Computed values

Calculations on Nb8CuRh7 (C2/m) (far pair) with HISS yield a density of states within about 0.4 eV of the Fermi level of 0.643 states/eV per atom.